Calculated properties

[r2SCAN+rVV10] tin telluride (SnTe2) in Pbca, no. 61: nearest-neighbour spacing d(Te–Te) = 2.78 Å, minimum Sn–Te interatomic distance = 3.18 Å
[DFT (r2SCAN)] intermetallic WMo2 in Cmcm, no. 63: nearest-neighbour spacing d(Mo–Mo) = 2.73 Å, minimum W–Mo interatomic distance = 2.73 Å
[r2SCAN+U] cerium mercury indium chloride (CeHg2In3Cl6) in C2/m, no. 12: minimum Ce–Cl interatomic distance = 2.77 Å, minimum Hg–In interatomic distance = 2.81 Å
[DFT (r2SCAN)] intermetallic PdZn2 in Cmcm, no. 63: minimum Pd–Zn interatomic distance = 2.63 Å, nearest-neighbour spacing d(Zn–Zn) = 2.63 Å
[DFT (r2SCAN)] intermetallic Ag4InGa2 in Cmmm, no. 65: minimum Ag–Ga interatomic distance = 2.67 Å, minimum Ag–In interatomic distance = 2.92 Å
[DFT (r2SCAN)] intermetallic Pd4Pt7Cu in P-3m1, no. 164: minimum Pt–Cu interatomic distance = 2.62 Å, nearest-neighbour spacing d(Pd–Pd) = 2.75 Å, nearest-neighbour spacing d(Pt–Pt) = 2.75 Å
[r2SCAN+U+rVV10] Fe2OBr3 in C2/m, no. 12: minimum Fe–O interatomic distance = 2.02 Å, minimum Fe–Br interatomic distance = 2.56 Å
[DFT (r2SCAN)] sodium copper manganese selenide (NaCuMnSe3) in P21/m, no. 11: minimum Cu–Se interatomic distance = 2.41 Å, minimum Mn–Se interatomic distance = 2.53 Å, minimum Na–Se interatomic distance = 3.06 Å
[DFT (r2SCAN)] sodium copper americium fluoride (NaCu2AmF8) in I422, no. 97: minimum Cu–F interatomic distance = 1.90 Å, minimum Am–F interatomic distance = 2.36 Å, minimum Na–F interatomic distance = 2.40 Å
[r2SCAN+rVV10] CH5Br3SZn in P1, no. 1: minimum C–H interatomic distance = 1.09 Å, minimum H–S interatomic distance = 1.36 Å, minimum H–Br interatomic distance = 2.10 Å, minimum Zn–Br interatomic distance = 2.33 Å
[DFT (r2SCAN)] intermetallic YAu8Al4 in I4/mmm, no. 139: minimum Au–Al interatomic distance = 2.68 Å, minimum Y–Au interatomic distance = 2.95 Å
[r2SCAN+U] lithium cerium cobalt oxide (Li2CeCoO4) in I-42m, no. 121: minimum Li–O interatomic distance = 1.95 Å, minimum Co–O interatomic distance = 1.97 Å, minimum Ce–O interatomic distance = 2.20 Å
[DFT (r2SCAN)] Sr2Pt4In3Ga in P-4m2: minimum Pt–Ga interatomic distance = 2.64 Å, minimum Pt–In interatomic distance = 2.64 Å, minimum Sr–Pt interatomic distance = 3.41 Å
[DFT (r2SCAN)] Ca2Ir4Ge3Sb in P-4m2: minimum Ir–Ge interatomic distance = 2.46 Å, minimum Ir–Sb interatomic distance = 2.56 Å, minimum Ca–Ge interatomic distance = 3.24 Å
[r2SCAN+rVV10] ordered Ba0.5Ca0.5Br2 in P2/c, no. 13: minimum Ca–Br interatomic distance = 2.82 Å, minimum Ba–Br interatomic distance = 3.21 Å
[DFT (r2SCAN)] intermetallic Sr2Ca5Mg in I4/mmm, no. 139: nearest-neighbour spacing d(Ca–Ca) = 3.65 Å, minimum Ca–Mg interatomic distance = 3.65 Å, nearest-neighbour spacing d(Sr–Sr) = 4.05 Å
[DFT (r2SCAN)] calcium indium fluoride (CaInF6) in Fm-3m, no. 225: minimum In–F interatomic distance = 2.07 Å, minimum Ca–F interatomic distance = 2.24 Å
[DFT (r2SCAN)] vanadium chromium indium carbide (V3CrIn2C2) in P3m1, no. 156: minimum Cr–C interatomic distance = 1.99 Å, minimum V–C interatomic distance = 2.03 Å, minimum V–In interatomic distance = 2.91 Å
[DFT (r2SCAN)] UBN in Cmcm, no. 63: minimum B–N interatomic distance = 1.51 Å, minimum U–N interatomic distance = 2.36 Å
[r2SCAN+rVV10] La5GeBi2 in Pnma: minimum La–Ge interatomic distance = 3.02 Å, minimum La–Bi interatomic distance = 3.37 Å
[DFT (r2SCAN)] intermetallic Ca3PdAu2Sn3 in P-62m, no. 189: minimum Pd–Sn interatomic distance = 2.81 Å, minimum Au–Sn interatomic distance = 2.91 Å, minimum Ca–Pd interatomic distance = 3.09 Å
[r2SCAN+rVV10] La6Ge2PN in P21/c, no. 14: minimum La–N interatomic distance = 2.61 Å, minimum La–P interatomic distance = 2.91 Å, minimum La–Ge interatomic distance = 3.10 Å
[DFT (r2SCAN)] Ca3MgAg2 in P4/mmm: minimum Ca–Ag interatomic distance = 3.17 Å, minimum Ca–Mg interatomic distance = 3.47 Å
[r2SCAN+U] thallium indium plutonium iodide (TlIn2PuI6) in R3, no. 146: minimum Pu–I interatomic distance = 3.10 Å, minimum In–I interatomic distance = 3.45 Å, minimum Tl–I interatomic distance = 3.46 Å
[DFT (r2SCAN)] intermetallic YPtAl3 in P21/m, no. 11: minimum Pt–Al interatomic distance = 2.47 Å, minimum Y–Al interatomic distance = 3.09 Å
[r2SCAN+rVV10] thallium indium thorium chloride (TlInThCl6) in P-31c, no. 163: minimum Th–Cl interatomic distance = 2.69 Å, minimum In–Cl interatomic distance = 3.15 Å, minimum Tl–Cl interatomic distance = 3.18 Å
[DFT (r2SCAN)] intermetallic Cr2Pd9Ag in P4/mmm, no. 123: minimum Cr–Pd interatomic distance = 2.72 Å, nearest-neighbour spacing d(Pd–Pd) = 2.74 Å, minimum Pd–Ag interatomic distance = 2.77 Å
[DFT (r2SCAN)] yttrium hafnium germanide (Y2HfGe2) in P4/mbm, no. 127: minimum Hf–Ge interatomic distance = 2.85 Å, minimum Y–Ge interatomic distance = 2.90 Å
[DFT (r2SCAN)] argyrodite Ag7PS6: minimum P–S interatomic distance = 2.06 Å, minimum Ag–S interatomic distance = 2.40 Å
[DFT (r2SCAN)] Ta3Sb2S6 in P63/mcm, no. 193: minimum Ta–S interatomic distance = 2.46 Å, minimum Sb–S interatomic distance = 2.74 Å
[DFT (r2SCAN)] intermetallic Pd6ZnAl in Cmmm, no. 65: minimum Pd–Al interatomic distance = 2.52 Å, minimum Pd–Zn interatomic distance = 2.54 Å
[DFT (r2SCAN)] potassium copper fluoride (K3CuF6) in P21/c, no. 14: minimum Cu–F interatomic distance = 1.89 Å, minimum K–F interatomic distance = 2.53 Å